MgZn2S3 (space group Cmc21) was studied in derived from AMSET without the carriers' screening of phonons (r2SCAN's bands fitted to HSE06's, with spin-orbit coupling), and from the phonons' Boltzmann equation (r2SCAN+rVV10), where its zT_max (n-type, 300 K, calculated κ_lat) equals 0.004.
Within derived from AMSET without the carriers' screening of phonons (r2SCAN's bands fitted to HSE06's, with spin-orbit coupling), and from the phonons' Boltzmann equation (r2SCAN), Zn₂Si₂BiAs₃ (space group C2, monoclinic) is found to have a zT_max (n-type, 300 K, calculated κ_lat) of 0.0296.
CsLaZnTe₃ (space group Cmcm, orthorhombic) was studied in derived from AMSET without the carriers' screening of phonons (r2SCAN's bands fitted to HSE06's, with spin-orbit coupling), and from the phonons' Boltzmann equation (r2SCAN+rVV10), where its zT_max (n-type, 300 K, calculated κ_lat) equals 0.109.
orthorhombic zinc tin nitride (space group Pna2₁, orthorhombic) was studied in derived from AMSET without the carriers' screening of phonons (r2SCAN's bands fitted to HSE06's, with spin-orbit coupling), and from the phonons' Boltzmann equation (r2SCAN), where its zT_max (n-type, 300 K, calculated κ_lat) equals 0.0034.
Nb₂Se₉ (space group P-1, triclinic) was studied in derived from AMSET without the carriers' screening of phonons (r2SCAN's bands fitted to HSE06's, with spin-orbit coupling), and from the phonons' Boltzmann equation (r2SCAN+rVV10), where its zT_max (n-type, 300 K, calculated κ_lat) equals 0.161.
GeSe2 (space group Fdd2) was studied in derived from AMSET without the carriers' screening of phonons (r2SCAN's bands fitted to HSE06's, with spin-orbit coupling), and from the phonons' Boltzmann equation (r2SCAN), where its zT_max (n-type, 300 K, calculated κ_lat) equals 0.3923.
Within derived from AMSET without the carriers' screening of phonons (r2SCAN's bands fitted to HSE06's, with spin-orbit coupling), and from the phonons' Boltzmann equation (r2SCAN), Zn2Si2SbAs3 (space group C2) is found to have a zT_max (n-type, 300 K, calculated κ_lat) of 0.0198.
Within derived from AMSET without the carriers' screening of phonons (r2SCAN's bands fitted to HSE06's, with spin-orbit coupling), and from the phonons' Boltzmann equation (r2SCAN+rVV10), Cd₄Se₃S (space group Pmn2₁, orthorhombic) is found to have a zT_max (n-type, 300 K, calculated κ_lat) of 0.015.